Simulation summary

[a mean-field microkinetic model on r²SCAN+rVV10//rev-vdW-DF2 (worse than guessing on published processes)] thermal CoSi ALD with the precursor [Co(tmeda)Cl₂] pulsed before the co-reactant SiH₄ on the mixed Co–Si termination of CoSi(100), doses: 10 Pa for 2 s then 100 Pa for 10 s, with 5 s purges, tmeda: tetramethylethylenediamine (remark: this model missed its lab check; growth from the precursor alone may be false; the precursor already loosens a ligand as it lands; the model has no sink for the precursor's carbon, so any that stays limits growth; some by-products' volatility is assumed; the slab's lower magnetic state isn't used; no growth of CoSi; that may be false, as this functional puts deposition too far uphill): net Co growth per cycle (100 °C) = 0.00 atoms/nm², net Si growth per cycle (100 °C) = 0.00 atoms/nm²
[a mean-field microkinetic model on optB88-vdW//rev-vdW-DF2 (worse than guessing on published processes)] thermal ALD of CoSi2 on Si-terminated CoSi2(111) from Co(CH2CHCH2)(CO)3, then Si3H8, doses: 10 Pa for 2 s then 100 Pa for 10 s, with 5 s purges (remark: this model missed its lab check; growth from the precursor alone may be false; the model has no sink for the precursor's carbon, so any that stays limits growth; no growth of CoSi2, with solid C favoured; that may be false, as this functional puts deposition too far uphill): net Co growth per cycle (200 °C) = 0.11 atoms/nm², net Si growth per cycle (200 °C) = 0.21 atoms/nm²